r²SCAN+rVV10//rev-vdW-DF2 gives the reaction Ti(N(CH3)2)2(NH2)(Cp)* → Ti(N(CH3)2)2(Cp)* + NH2* on N/Ti-terminated TiN(100) (remark: this method puts whole depositions too far uphill) a reaction energy (each species adsorbed separately) of 0.04 eV.
rev-vdW-DF2//r²SCAN+rVV10 gives an atomic O adsorbate on Ge(111) capped with one H per top Ge atom (coverage 0.80 per nm², reacted: OH (with H from the surface, on Ge)) (remark: not checked against measurements; other products may be lower) a reactive adsorption energy from the gas (negative if exothermic) of -5.57 eV.
B2GP-PLYP-D3(BJ)//ωB97X-D3(BJ) predicts that gaseous Co(NH2)2 (name: diamidocobalt) (remark: not checked against measurements; spin-contaminated) has an adiabatic electron affinity of 0.64 eV and an anion vertical detachment energy of 0.81 eV.
LAK on r²SCAN geometries predicts that Si3Ge (space group P-4m2) in which B replaces 2.08% of the Ge atoms (2.5×10²⁰ cm⁻³) (atomically ordered alloy, neutral dopants on a regular lattice, r2SCAN cell of the dopant-free crystal, SOC off) (remark: not checked against measurements) has a Fermi level below the valence band edge (undoped host with as many holes in jellium) of 0.143 eV.
PBE0-D3(BJ)//ωB97X-D3(BJ) predicts that the reaction FeCl(CO)3(g) + e⁻ → FeCl(CO)2⁻(g) + CO⁺(g) + e⁻ (remark: not checked against measurements; the double hybrid and the other functionals disagree; a ground state's spin is unsure) has a thermochemical threshold energy at 0 K of 12.66 eV.
LDA on r²SCAN+rVV10 geometries gives a shorted capacitor of wurtzite AlN (0001) between IrAl(110) electrodes (8 cation planes thick, CsCl-type IrAl strained to fit the film, abrupt single-domain model) (remark: the same calculation in HSE06 missed its lab check; the electrode is strained by up to 5.8%; sensitive to the k-mesh) an electron barrier (interface that the polarization points away from) of 2.68 eV, an electron barrier (interface that the polarization points toward) of 2.65 eV, a hole barrier (interface that the polarization points away from) of 1.65 eV and a hole barrier (interface that the polarization points toward) of 1.67 eV.
ωB97X-D3(BJ) gives gaseous GeHMeCl2⁺ (doublet, cation of: dichloro(methyl)germane) a Cl-Ge-H angle of 108 degrees.
r²SCAN+rVV10 predicts that AlN (wurtzite), Zn content 8.33% and Ti content 8.33% of cation sites (unstressed, disorder represented by a single Al40Zn4Ti4N48 quasirandom cell) (remark: this method missed its lab check) has an optical permittivity perpendicular to c of 4.70 and an optical permittivity along c of 5.10.